First-principles data

With rev-vdW-DF2, we obtain for tailed-C7 adsorbed on Mo(321) (tailed-C7: a ring of six bare carbon atoms with a seventh on it) a d_min(C–Mo), adsorbate C to surface Mo of 2.15 angstrom and a longest carbon-carbon bond length in the adsorbate of 1.50 angstrom.